Computed values

Q: What does r²SCAN-D4//ωB97X-D3(BJ) give for the gas-phase dissociative ionization e⁻ + SiHMe → SiMe + H⁺ + 2 e⁻ (remark: not checked against measurements)?
A: The thermochemical threshold energy at 0 K is 16.68 eV.

Q: What does CCSD(T)//ωB97X-D3(BJ) give for the gas-phase dissociative electron attachment e⁻ + SiHClBr2 → SiHClBr⁻ + Br (remark: not checked against measurements)?
A: The thermochemical threshold energy at 0 K is 1.44 eV.

Q: What does r²SCAN-D4//ωB97X-D3(BJ) give for the gas-phase dissociative ionization e⁻ + HfCl(NMe2)2 → HfCl(NMe2)⁺ + NMe2 + 2 e⁻ (remark: not checked against measurements)?
A: The thermochemical threshold energy at 0 K is 10.29 eV.

Q: What does B2GP-PLYP-D3(BJ)//ωB97X-D3(BJ) give for electron-impact polar dissociation of FeH gas to H⁻ + Fe⁺ (remark: not checked against measurements; spin-contaminated; a ground state's spin is unsure)?
A: The thermochemical threshold energy at 0 K is 8.80 eV.